Computed values

compound, symmetry, system, theory, remark, density of states within about 0.2 eV of the Fermi energy [states/eV per atom]
orthorhombic Ca2MgPdZn, Imm2, "(100) surface, 6.5 Å slab", DFT-PBEsol, doubtful, 0.619
1T-CoTe2, -, "freestanding sheet, 2-layer slab", rev-vdW-DF2, -, 0.575